Formula	Space group	System	Theory	Remark	Result
SnSiO4	P2	-1.2% biaxial strain in the (100) plane	rigid-ion Morse (force field)	-	energy relative to the unstrained cell 0.685 meV/atom; mean in-plane stress, positive in tension -0.606 GPa
Ga5 In1 Te6	-	freestanding sheet, in-plane strain: +2.4%, biaxial	CHGNet 0.3.0+D3(BJ) (machine-learned potential)	-	energy relative to the unstrained cell 2.648 meV/atom; mean in-plane stress, positive in tension 0.485 N/m
Ir5 Ru1	C2/m	-3.6% strain applied along the [001] axis	MACE-MPA-0 (machine-learned potential)	-	energy relative to the unstrained cell 39.69 meV/atom; uniaxial stress, positive in tension -25.08 GPa
Mg4ZnO5	R-3m	-1.5% uniaxial strain along [0001], other dimensions held	SevenNet-0 (machine-learned potential)	-	energy relative to the unstrained cell 1.875 meV/atom; uniaxial stress, positive in tension -4.133 GPa
Hg1 Se2 Zn1	P3m1	-0.8% (101̄0) biaxial strain	PBEsol	-	energy relative to the unstrained cell 0.926 meV/atom; mean in-plane stress, positive in tension -0.677 GPa
C1 N1 Nb1 Zr1	P4/mmm	-1.5% strain applied along the [100] axis	MACE-MPA-0 (machine-learned potential)	-	energy relative to the unstrained cell 3.071 meV/atom; uniaxial stress, positive in tension -5.598 GPa
NaAu2	Fd-3m	-1.5% biaxial strain in the (001) plane, other dimensions held	PBEsol	doubtful: it includes the strain energy of another functional's geometry	energy relative to the unstrained cell -11.12 meV/atom
Al1 In1 N2	R3̄m	+1.5% strain applied along the [0001] axis	PET-OMat-S (machine-learned potential)	-	energy relative to the unstrained cell 3.041 meV/atom; uniaxial stress, positive in tension 6.179 GPa